Calculated properties

the study of a defect (r2SCAN, against HSE06's band edges) gives a Ni(Si) center in Cu₂S₂SiTe₂Zn in No. 5 a mid-gap defect formation energy in the most favourable chemical-potential limit of 1.30 eV.
r2SCAN meta-GGA predicts that Co₃Sn₇(100) in No. 229 (spin-restricted) has a work function Φ of 4.46 eV.
r2SCAN+rVV10 gives B2 CuSc in No. 221 a mean surface energy of the equilibrium morphology of 1.648 J m⁻², a dominant facet family's share of the equilibrium crystal shape (ECS) area of 57 %, a flatness of the equilibrium crystal habit of 1, a Wulff shape elongation of 1, a sphericity Ψ of the equilibrium particle shape of 0.96 and a formation energy ΔE_f for a 5 nm crystallite of -0.047 eV atom⁻¹.
r2SCAN+rVV10 gives ClFRb in No. 123 a net magnetization of 0.00 μ_B/atom.
the study of a defect (r2SCAN+rVV10, against HSE06's band edges) gives interstitial S in luzonite-type In3GaAs4 in P-43m a mid-gap defect formation energy in the most favourable chemical-potential limit of 1.83 eV.
vdW-DF3-opt2 gives MgBe2Te3 in Cmc21 a theoretical band gap E_g of 2.38 eV.
r2SCAN meta-GGA predicts that AgCCsO₃ in No. 73 has a formation energy from the elements of -1.40 eV atom⁻¹.
r2SCAN meta-GGA gives Al15Sn8WO32 in P1 a formation energy from the elements of -2.56 eV atom⁻¹.
r2SCAN meta-GGA predicts that HfSiW(102) in No. 62 has a surface energy σ of 2.82 J m⁻².
r2SCAN meta-GGA predicts that La2Ni2Si2C in C2/m has a net magnetization of 0.00 μ_B/atom.
the study of adsorption in BEEF-vdW (on RPBE's structures) predicts that AsNb₃Te₃(101̄0) in No. 176 has a BEEF-vdW ensemble uncertainty in the H adsorption energy of 0.10 eV, a BEEF-vdW ensemble standard deviation of the OH adsorption energy of 0.25 eV and a BEEF-vdW ensemble spread of the difference between the H* and OH* binding energies of 0.16 eV.
r2SCAN meta-GGA gives LiEr3Ir2 in P4/mmm a formation energy from the elements of -0.70 eV atom⁻¹.